First-principles data

With LAK on r2SCAN geometries, we obtain for an O atom (bonded to 1 In, 1 Ga and 1 Zn at 1.85 to 2.12 Å) in InGaZnO₄ in the amorphous phase (no defects, quench #3) (remark: such values missed their lab check; a learned potential made the glass) a C_Q(¹⁷O) of 4.72 MHz.